Pd2Si on AlP(001)
functional: r²SCAN
interfacial energy per unit area (γ_int): 0.97 J m⁻²

interface between IrGe and GaSb(110)
functional: r²SCAN
interfacial energy per unit area (γ_int): 0.67 J m⁻²